{"compound": "thermal ALD of MoSi2 on Si-terminated tetragonal MoSi2(112) from Mo(N(CH3)2)4, then SiH3N(CH3)2", "system": "doses: 10 Pa for 2 s then 100 Pa for 10 s, with 5 s purges", "method": "a mean-field microkinetic model on optB88-vdW//rev-vdW-DF2 (worse than guessing on published processes)", "remark": "this model missed its lab check; growth from the precursor alone may be false; the model has no sink for the precursor's carbon, so any that stays limits growth; saturation is unsure, as dense layers rebuild the surface; unlimited, CVD-like growth from an endless supply of gas, with solid Mo2C favoured", "net Mo growth per cycle at 300 °C [atoms/nm²]": 70, "net Si growth per cycle at 300 °C [atoms/nm²]": 140, "net Mo growth per cycle at 400 °C [atoms/nm²]": 1100, "net Si growth per cycle at 400 °C [atoms/nm²]": 2200}
{"compound": "thermal ALD of molybdenum on Mo(110) with Mo(C6H6)2 as the precursor, followed by O2 and then CH3OH", "system": "doses: 10 Pa for 2 s then 100 Pa for 10 s then 100 Pa for 10 s, with 5 s purges", "method": "a mean-field microkinetic model on r²SCAN+rVV10//rev-vdW-DF2 (worse than guessing on published processes)", "remark": "this model missed its lab check; the model has no sink for the precursor's carbon, so any that stays limits growth; saturation is unsure, as dense layers rebuild the surface; unlimited, CVD-like growth from an endless supply of gas, with solid C favoured", "net Mo growth per cycle at 200 °C [atoms/nm²]": 160}
{"compound": "Mo3Si thermal ALD with alternating Mo(CO)6 and SiH4 pulses, Mo(CO)6 first, on Si-terminated Mo3Si(110)", "system": "doses: 10 Pa for 2 s then 100 Pa for 10 s, with 5 s purges", "method": "a mean-field microkinetic model on r²SCAN+rVV10//rev-vdW-DF2 (worse than guessing on published processes)", "remark": "this model missed its lab check; growth from the precursor alone may be false; the model has no sink for the precursor's carbon, so any that stays limits growth; no growth of Mo3Si; that may be false, as this functional puts deposition too far uphill", "net Mo growth per cycle at 100 °C [atoms/nm²]": 0.00, "net Si growth per cycle at 100 °C [atoms/nm²]": 0.00, "net Mo growth per cycle at 200 °C [atoms/nm²]": 0.00, "net Si growth per cycle at 200 °C [atoms/nm²]": 0.00, "net Mo growth per cycle at 300 °C [atoms/nm²]": 0.0092, "net Si growth per cycle at 300 °C [atoms/nm²]": 0.018}